{"compound": "ZrGeO4 (zirconium germanate)", "space_group": "Pmn2_1", "method": "DFT-PBE", "minimum optical phonon frequency ω_min at the Γ point (imaginary modes negative) [cm-1]": 110.7, "average electronic part of the relative permittivity": 4.995, "isotropically averaged refractive index n(λ → ∞)": 2.235}
{"compound": "WMo3S5Se3", "space_group": "Pm", "method": "PBE+D3(BJ)", "minimum optical phonon frequency ω_min at the Γ point (imaginary modes negative) [cm-1]": 30.43}
{"compound": "GaBP2", "space_group": "R3m", "system": "-1% uniaxial strain along [0001]", "method": "MACE-MPA-0 (machine-learned potential)", "minimum optical phonon frequency ω_min at the Γ point (imaginary modes negative) [cm-1]": 117.2}
{"compound": "YGaP2", "space_group": "P3m1", "method": "DFT-PBEsol", "minimum optical phonon frequency ω_min at the Γ point (imaginary modes negative) [cm-1]": 37.30}
{"compound": "Hg2Ag4Cl5Br", "space_group": "P3m1", "method": "PET-OMAD-S (machine-learned potential)", "minimum optical phonon frequency ω_min at the Γ point (imaginary modes negative) [cm-1]": -34.95}
{"compound": "CaMgF4", "space_group": "Cmmm", "system": "+2.4% uniaxial deformation along [100]", "method": "DFT-PBE", "minimum optical phonon frequency ω_min at the Γ point (imaginary modes negative) [cm-1]": 75.86, "average electronic part of the relative permittivity": 2.039, "isotropically averaged refractive index n(λ → ∞)": 1.428}
{"compound": "ZnGeN2 (zinc germanium nitride)", "space_group": "R3m", "system": "biaxial ε∥ = -1.6%, (0001) plane", "method": "PET-MAD-S 1.6 (machine-learned potential)", "minimum optical phonon frequency ω_min at the Γ point (imaginary modes negative) [cm-1]": 130.4}
{"compound": "SiGe", "space_group": "R-3m", "method": "DFT-PBE", "minimum optical phonon frequency ω_min at the Γ point (imaginary modes negative) [cm-1]": 78.07}
{"compound": "Cs2Ag2Br5I", "space_group": "Fmm2", "method": "PET-OMat-S (machine-learned potential)", "minimum optical phonon frequency ω_min at the Γ point (imaginary modes negative) [cm-1]": 10.89}
{"compound": "rutile SnO2", "space_group": "P42/mnm", "system": "+1.5% biaxial strain in the (001) plane, other dimensions held", "method": "DFT (LDA)", "minimum optical phonon frequency ω_min at the Γ point (imaginary modes negative) [cm-1]": 89.46}
{"compound": "epsilon-indium monoselenide", "system": "biaxial ε∥ = +1%, (0001) plane", "method": "PBE+D3(BJ)", "minimum optical phonon frequency ω_min at the Γ point (imaginary modes negative) [cm-1]": 20.55}
{"compound": "Ag2PdH4", "space_group": "I4/mmm", "method": "DFT-PBE", "minimum optical phonon frequency ω_min at the Γ point (imaginary modes negative) [cm-1]": -385.0}
{"compound": "cubic PbZrO3", "space_group": "Pm-3m", "method": "DFT-PBEsol", "minimum optical phonon frequency ω_min at the Γ point (imaginary modes negative) [cm-1]": -133.1}
{"compound": "Si", "space_group": "I-43m", "system": "+1.2% uniaxial strain along [001]", "experiment": "Si (phase not stated): electronic permittivity = 12 (n-type, from image-force lowering at Au contacts; same value as infrared optical (3-15 um), Schottky barrier photoelectric threshold)", "method": "DFT-PBE", "minimum optical phonon frequency ω_min at the Γ point (imaginary modes negative) [cm-1]": 117.9, "average electronic part of the relative permittivity": 12.06}
{"compound": "RuCo2PtSi8", "space_group": "P4/mmm", "method": "SevenNet-l3i5 (machine-learned potential)", "remark": "doubtful: it relaxed to a cell whose proportions differ from the given one's by over 8%", "minimum optical phonon frequency ω_min at the Γ point (imaginary modes negative) [cm-1]": 50.48}
{"compound": "NbS2 (niobium disulphide)", "system": "two-dimensional structure", "method": "WC", "minimum optical phonon frequency ω_min at the Γ point (imaginary modes negative) [cm-1]": 213.1}
{"compound": "GaAlAsSb", "space_group": "P3m1", "system": "biaxial ε∥ = -2%, (0001) plane", "method": "PET-OMAD-S (machine-learned potential)", "minimum optical phonon frequency ω_min at the Γ point (imaginary modes negative) [cm-1]": 50.16}
{"compound": "SnSi2Ge3", "space_group": "Imm2", "system": "-1% uniaxial deformation along [010]", "method": "DFT (LDA)", "minimum optical phonon frequency ω_min at the Γ point (imaginary modes negative) [cm-1]": 61.78}
{"compound": "YSc2N3", "space_group": "P-3m1", "system": "-2% uniaxial deformation along [0001]", "method": "PET-OMat-S+D3(BJ) (machine-learned potential)", "minimum optical phonon frequency ω_min at the Γ point (imaginary modes negative) [cm-1]": 159.3}
{"compound": "Na2CoGaO4", "space_group": "C2/m", "system": "+1.6% uniaxial deformation along [010]", "method": "DFT-PBEsol", "minimum optical phonon frequency ω_min at the Γ point (imaginary modes negative) [cm-1]": 175.7}
{"compound": "In2PAs", "space_group": "P3m1", "method": "DFT (r2SCAN)", "minimum optical phonon frequency ω_min at the Γ point (imaginary modes negative) [cm-1]": 38.09}
{"compound": "NiCu2", "space_group": "Fm-3m", "method": "DFT (LDA)", "remark": "doubtful: differences from other cells or methods may come from unequal k-meshes, smearings or other settings", "minimum optical phonon frequency ω_min at the Γ point (imaginary modes negative) [cm-1]": 204.9}
{"compound": "Ga2TeSe", "space_group": "R3m", "system": "+2% biaxial strain in (0001), no Poisson relaxation", "method": "SevenNet-0+D3(BJ) (machine-learned potential)", "minimum optical phonon frequency ω_min at the Γ point (imaginary modes negative) [cm-1]": 32.72}
{"compound": "cubic CsHgCl3", "space_group": "Pm-3m", "system": "+0.75% uniaxial strain along [110]", "method": "PBEsol+D3", "minimum optical phonon frequency ω_min at the Γ point (imaginary modes negative) [cm-1]": 39.51}